First-principles data

Task: estimate the transition-state theory on r2SCAN+rVV10 result for the reaction O-H* + Hf(MeCp)2Me2 → O-Hf(MeCp)Me2* + MeCpH (Hf(MeCp)2Me2 = dimethylbis(methylcyclopentadienyl)hafnium) on amorphous SiO₂ with 4.1 OH/nm² (1.45 nm² slab cell, gas phase at 10 Pa) (remark: this method missed its lab check on sticking probabilities; one patch of a glass that a learned potential made; the saddle may be that of another motion; the slab has a lower form; with estimated vibrations).
Answer: log10 of the frequency factor for reaction of the adsorbed molecule in s⁻¹ at 250 °C 11.1 and log10 k_fwd (k_fwd in s⁻¹, adsorbed reactant) at 250 °C -0.5

Task: estimate the transition-state theory on r2SCAN+rVV10 result for the reaction [C2H5S]* + HfCp(NMe2)3 → NMe2* + [C2H5S]Hf(C5H5)(NMe2)2 (HfCp(NMe2)3 = (cyclopentadienyl)tris(dimethylamido)hafnium) at a full inhibitor layer of diethyl sulfide (bound by Et2S → C2H5S* + C2H5*; 2.7 per nm²) on bare W(110) (1.48 nm² cell, gas at 10 Pa) (remark: not checked against measurements; from a constrained structure, not a true saddle; with estimated vibrations).
Answer: log10 of the frequency factor for reaction of the adsorbed molecule in s⁻¹ at 250 °C 8.2 and log10 k_fwd (k_fwd in s⁻¹, adsorbed reactant) at 250 °C -15.7